Simulation summary

When cubic palladium silicide (Pd2Si) (space group Fm-3m) ((001) plane strained biaxially by +0.5%) is calculated with DFT-PBEsol, the density of states within about 0.2 eV of the Fermi level is 0.530 states/eV per atom, the mean Fermi velocity is 5.935 10⁵ m/s, the energy relative to the unstrained cell is -1.050 meV/atom and the mean in-plane stress, positive in tension is -0.946 GPa. We ran DFT (LDA) on tetragonal Ag3CuNi2Sn2 (space group P-4m2) (-0.8% strain applied along the [100] axis) and found that its density of states within about 0.2 eV of the Fermi level is 0.462 states/eV per atom. When tetragonal Ni6SbTe2 (space group I4mm) is calculated with DFT-PBEsol, the density of states within about 0.2 eV of the Fermi level is 0.704 states/eV per atom. We ran DFT (LDA) on hexagonal CoFe (space group P-6m2) (-1% strain applied along the [0001] axis) (remark: doubtful) and found that its density of states within about 0.2 eV of the Fermi level is 1.840 states/eV per atom, its mean Fermi velocity is 2.427 10⁵ m/s, its energy relative to the unstrained cell is 1.401 meV/atom and its uniaxial stress, positive in tension is -6.216 GPa. When ReSTe (space group P-3m1) is calculated with DFT (LDA), the density of states within about 0.2 eV of the Fermi level is 0.672 states/eV per atom. When orthorhombic CaCd2S3 (space group Cmmm) is calculated with DFT-PBEsol, the density of states within about 0.2 eV of the Fermi level is 0.185 states/eV per atom. We ran DFT-PBEsol on orthorhombic HfTa2ZrSi4 (space group Pmm2) ((001) plane strained biaxially by -2%) and found that its density of states within about 0.2 eV of the Fermi level is 0.622 states/eV per atom. We ran DFT-PBEsol on FeNi2 (space group I4/mmm) (+1.6% biaxial strain in the (001) plane) and found that its density of states within about 0.2 eV of the Fermi level is 0.788 states/eV per atom, its mean Fermi velocity is 3.740 10⁵ m/s, its spin polarisation near the Fermi level is -52.34 %, its largest spin moment on one atom is 2.582 μB, its energy relative to the unstrained cell is 4.047 meV/atom and its mean in-plane stress, positive in tension is 3.997 GPa.